Crystal  Case  Functional  Result
[Co(C5H8NO2)(H2O)4]⁺(aq)  octahedral, quartet, ligand bound by 1 amine N and 1 carboxyl O; ligand, in any protonation state: L-prolinate  B3LYP-D4/C-PCM with no outer waters  Co–O(carboxyl) distance 2.053 Å; Co–N_amine bond distance 2.125 Å; shortest cobalt–water bond length 2.133 Å; largest Co–Ow bond distance 2.172 Å
aqueous [Co(C2H3O2)(H2O)5]⁺  octahedral, quartet, ligand bound by 1 carboxyl O; ligand, in any protonation state: acetate  B3LYP-D4/C-PCM with no outer waters  Co–O(carboxyl) distance 2.058 Å; shortest cobalt–water bond length 2.112 Å; largest Co–Ow bond distance 2.150 Å
[Co(C5H10NO2S)(H2O)3]⁺(aq)  octahedral, quartet, ligand bound by 1 amine N, 1 carboxyl O and 1 thioether S; ligand, in any protonation state: L-methioninate  B3LYP-D4/C-PCM with no outer waters  Co–O(carboxyl) distance 2.078 Å; Co–N_amine bond distance 2.120 Å; bond length from Co to the ligand's thioether S 2.529 Å; shortest cobalt–water bond length 2.129 Å; largest Co–Ow bond distance 2.177 Å
aqueous [Co(C2H3O3)(H2O)4]⁺  octahedral, quartet, ligand bound by 1 alcohol OH and 1 carboxyl O, protonated at coordinated alcohol O; ligand, in any protonation state: glycolate  B3LYP-D4/C-PCM with no outer waters  Co–O(carboxyl) distance 2.047 Å; bond length from Co to the ligand's alcohol OH 2.141 Å; shortest cobalt–water bond length 2.118 Å; largest Co–Ow bond distance 2.139 Å
aqueous [Co(C2O4)(H2O)4]  octahedral, quartet, ligand bound by 2 carboxyl O; ligand, in any protonation state: oxalate  B3LYP-D4/C-PCM with no outer waters  Co–O(carboxyl) distance 2.069 Å; shortest cobalt–water bond length 2.131 Å; largest Co–Ow bond distance 2.159 Å
[Co(C4H5O6)(H2O)4]⁺(aq)  octahedral, quartet, ligand bound by 1 alcohol OH and 1 carboxyl O, protonated at alcohol O, carboxyl O and coordinated alcohol O; ligand, in any protonation state: L-tartrate  B3LYP-D4/C-PCM with no outer waters  Co–O(carboxyl) distance 2.041 Å; bond length from Co to the ligand's alcohol OH 2.158 Å; shortest cobalt–water bond length 2.106 Å; largest Co–Ow bond distance 2.145 Å